First-principles data

Crystal	Space group	Case	Functional	Remark	Static dielectric constant	lab value
BiLaK<sub>2</sub>Te<sub>4</sub>	P2/m	-	r2SCAN	-	25.6	-
double perovskite AlLiK<sub>2</sub>H<sub>6</sub>	-	P = 4.5 GPa	PBEsol	-	7.6	-
calcium trisulfide (CaS<sub>3</sub>)	P-42<sub>1</sub>m	-	PBEsol	-	20.4	-
H<sub>2</sub>MgO<sub>2</sub>	Cm	-	PBEsol	-	6.8	H2MgO2 (brucite, P-3m1): static permittivity 8.9
MgCsRbBr<sub>2</sub>Cl<sub>2</sub>	I4mm	-	r2SCAN	-	6.6	-
BiLu<sub>2</sub>SbO<sub>6</sub>	R3	under biaxial strain of -1% in the (0001) plane	PBEsol	-	18.1	-
LuSb2O4Cl	P4/mmm	+0.8% biaxial strain in the (100) plane	r2SCAN+D3(BJ)	-	35.0	-
Cd2YSbO6	R3	on the lattice of Cd2YBiO6	r2SCAN	-	17.2	-
PdCs<sub>2</sub>H<sub>3</sub>Cl	Amm2	-	PBEsol	-	7.2	-
InScSe<sub>3</sub>	P2<sub>1</sub>/m	-	r2SCAN	-	11.4	-
Al<sub>3</sub>InAsSb<sub>3</sub>	Cm	-	r2SCAN+D3(BJ)	doubtful	12.5	-
AgLu<sub>3</sub>O<sub>6</sub>	P2/m	-	PBEsol	doubtful	23.0	-